Computed values

Calculations on the (100) surface plane of AgSnBi (space group I4mm, tetragonal) (6.7 Å film) with DFT (LDA) yield a vacuum work function of 4.4 eV.

With DFT-PBEsol, we obtain for the (11-20) surface plane of SnGe3 (space group R-3, rhombohedral) (10.3 Å film) a vacuum work function of 4.5 eV.

With HSEsol, we obtain for the (11-20) surface plane of SrGa5 (space group P6/mmm, hexagonal) (9.1 Å film) a vacuum work function of 3.5 eV.

With DFT-PBEsol, we obtain for the (11-20) surface plane of Ba2RhNi (space group R3m, rhombohedral) (6.4 Å film) a vacuum work function of 2.5 eV.

Calculations on the (110) surface plane of Ta4W3Mo4 (space group C2/m, monoclinic) (8.9 Å film) with DFT-HSE06 yield a vacuum work function of 4.6 eV.

With DFT-r2SCAN, we obtain for the (11-20) surface plane of Hf3NbAl2C2 (space group P3m1, trigonal) (8.0 Å film) a vacuum work function of 3.2 eV.

Calculations on the (100) surface plane of ZrTiSi4 (space group Pmma, orthorhombic) (5.4 Å film) with DFT-PBEsol yield a vacuum work function of 4.4 eV.

Calculations on the (110) surface plane of TaCo2Al (space group Fm-3m, cubic) (4.2 Å film) with DFT-r2SCAN yield a vacuum work function of 4.7 eV.